Simulation summary

* FrNa$_2$AsS$_4$(100) surface (I$\bar{4}$2m), film 7.2 angstroms in thickness: DFT (PBEsol) surface formation energy 0.24 J/m^2
* Al$_2$GeSe(110) surface (I$\bar{4}$2d), film 10.1 angstroms in thickness: DFT (PBEsol) valence band maximum below the vacuum level 4.99 eV
* HfRhCuZn(110) surface (F$\bar{4}$3m), film 10.9 angstroms in thickness: DFT (PBEsol) surface formation energy 1.78 J/m^2
* Ag$_2$HgGeS$_3$Se(010) surface (Cm), film 15.9 angstroms in thickness: HISS+SOC E$_{vac}$ − E$_{CBM}$ 4.89 eV
* AlVO$_4$(110) surface (Cmcm), film 9.1 angstroms in thickness: HSE06 hybrid DFT E$_{vac}$ − E$_{CBM}$ 6.04 eV
* delafossite YCuO2 (R-3m), Cd substituting for Cu, 1 in 7: r2SCAN meta-GGA total spin magnetic moment of the cell 1 μ_B, largest atomic spin magnetic moment 0.124 μ_B
* La$_5$B$_2$N$_4$O$_2$ (P$\bar{1}$), neutral La-site vacancy (6-fold site), 26-atom simulation cell, with respect to the elemental phases: DFT-LDA (remark: doubtful: it includes the strain energy of another functional's geometry) defect formation enthalpy ΔH$_f$ 3.43 eV
* Nb$_3$VN$_5$ (Cm): TASK density of electronic states g(E) within roughly 0.4 eV on either side of the Fermi level 0.308 states/eV per atom